Crystal; Functional; Final-state energy relative to the initial state of the hop [eV]; Migration barrier Em [eV]
Ge hopping along O-Si⁴⁺-O in amorphous SiO2, model E (around 32: Si-O-Si 120° and 133°) at +1.5% strain; PET-MAD (a learned potential); 0.383; 1.08
silicon atom jump along the Si⁰–Si³⁺–O pathway in model D of the Si(110)–SiO2 interface (entry 18, with Si–Si length 2.36 Å and Si–O–Si bond angle 129°); PET-MAD (a learned potential); 0.543; 1.21
O hop at Si(001)/SiO2 (interface model B, path O–Si⁴⁺–O around site 20, θ(Si–O–Si) = 149°, 144°); PET-MAD (a learned potential); -0.0962; 0.83
Ga migration along O-Sc-O (Sc substituting for Si⁴⁺) at a thick Si(001)/SiO2 interface (model C, around site 2, Si-O-Si angles 129° and 114°); HSE06 (VASP, on a learned potential's structure); 0.238; 0.463
Be hopping along O-Si⁴⁺-O at a Si(001)/SiO2 interface, model B (around 21: Si-O-Si 150° and 141°); PET-MAD (a learned potential); -0.645; 1.08
B hopping along Ge(for Si⁰)-Si³⁺-O at a Si(110)/SiO2 interface, model E (entry 2: Si-Si 2.30 Å, Si-O-Si 121°) with charge +1; PET-MAD (a learned potential); 0.766; 2.00
atom of sulfur moving across linkage 21 (Si²⁺-O-Si⁴⁺, bond angle of 150 degrees) at the -1.5%-strained model B interface between Si(001) and SiO2; PET-MAD (a learned potential); 0.244; 0.839
lithium diffusion via the O–Si⁴⁺–O path around site 30 (∠Si–O–Si = 153° and 157°) in Si(001)/SiO2 interface model B with a net charge of +1; PET-MAD (a learned potential); -0.214; 0.31
C hopping along O-Si⁴⁺-O in amorphous SiO2 with an oxygen vacancy (around 13: Si-O-Si 120° and 151°); r2SCAN (VASP, on a learned potential's structure); -0.361; 1.31
B hopping along Si³⁺-O-Si⁴⁺ at a thick rough Si(001)/SiO2 interface, model C (across 12: Si-O-Si 135°) with charge +1; PET-MAD (a learned potential); -0.964; 1.37
O migration along NH–Ge–CH2 (NH and CH2 each substituting for O, Ge for Si⁴⁺) in amorphous SiO2 under -2.1% strain (model B, around site 1, Si–O–Si angles 117° and 130°); HSE06 (VASP, on relaxed structures); -1.44; 2.82
O hopping along Si³⁺-CH2(for O)-Si⁴⁺ at a thick Si(001)/SiO2 interface, model F (across 7: Si-O-Si 132°) at +5.0% strain; PET-MAD (a learned potential); -0.133; 1.73
O hopping along Si³⁺-CH2(for O)-Ge(for Si⁴⁺) at a Si(001)/SiO2 interface, model A (across 12: Si-O-Si 140°); hybrid DFT (HSE06); 0.953; 3.57
Si(110)/SiO2 interfacial C hop (model D, path CH2–Si⁴⁺–CH2 around site 29, CH2 in place of O, θ(Si–O–Si) = 158°, 144°) at strain ε = +2.0%; PET-MAD (a learned potential); -0.110; 3.12
C hopping along NH(for O)-Si⁴⁺-O at a Si(001)/SiO2 interface, model A (around 28: Si-O-Si 148° and 148°); HSE06 (VASP, on relaxed structures); 0.930; 2.76
O migration along the Sn–Si²⁺–CH2 path at the Si(001)/SiO2 interface, with Sn replacing Si⁰ and CH2 replacing a host O atom (model A, entry 12, Si–Si bond length 2.33 Å, Si–O–Si angle 138°); PET-MAD (a learned potential); 0.503; 3.04
Si hopping along Si¹⁺-O-Ge(for Si⁴⁺) at a Si(110)/SiO2 interface, model A (across 8: Si-O-Si 135°) at -0.1% strain; PET-MAD (a learned potential); -0.382; 0
Si(110)/SiO2 interface (model C) with an atom of phosphorus migrating along Si³⁺–O–Si⁴⁺ (bridge 5, bridging angle 132°); PET-MAD (a learned potential); 0.355; 1.81